Calculated properties

Crystal  Space group  System  Functional  Remark  Energy of formation [eV/atom]  measured
orthorhombic Hf3Zr2MnGaSb2  No. 38  -  vdW-DF2  -  -0.19  -
CaPd4Ge2  P42/mnm  -  r2SCAN-L  doubtful: it includes the strain energy of another functional's geometry  -0.62  -
Zr4AgAu3Zn8  Imm2  -  DFT-PBEsol  -  -0.36  -
monoclinic Rh2Cu5  No. 15  -  DFT (LDA)  doubtful: it includes the strain energy of another functional's geometry  0.12  -
tetragonal SrScIn  No. 129  -  rMS-RPBEl  doubtful: it includes the strain energy of another functional's geometry  -0.34  -
monoclinic CoCu2  No. 10  -  hybrid DFT (HSE06)  doubtful: it includes the strain energy of another functional's geometry  0.05  -
monoclinic BiSb3Se4Te2  No. 8  2D sheet, 1 ML  PET-OMat-S+D3(BJ) (machine-learned potential)  -  -0.16  -
BaCuSnSb  Cmcm  -  hybrid DFT (HSE06)  doubtful: it includes the strain energy of another functional's geometry  -0.58  -
Zn3Se2Te  P31m  -  MACE-MPA-0 (machine-learned potential)  -  -0.63  -
Tl3GaS4  I422  -  DFT-PBEsol  -  -0.13  -
β-OsP4  P-1  -  DFT (LDA)  doubtful: it includes the strain energy of another functional's geometry  -0.46  -
Pb3O4  P42/mbc  -  DFT (LDA)  doubtful: it includes the strain energy of another functional's geometry  -1.22  formation enthalpy = -734.7 kJ/mol, or -1.088 eV/atom (tetragonal, 298 K)
RbMn3Cr2S8  C2/m  -  DFT-PBEsol  -  -0.76  -
tetragonal Pb4SnSeTe4  No. 107  -  hybrid DFT (HSE06)  -  -0.44  -
trigonal LaSc2NO2  No. 164  -  hybrid DFT (HSE06)  doubtful: it includes the strain energy of another functional's geometry  -2.70  -
tetragonal PdAuAl4  No. 123  -  TM  doubtful: it includes the strain energy of another functional's geometry  -0.38  -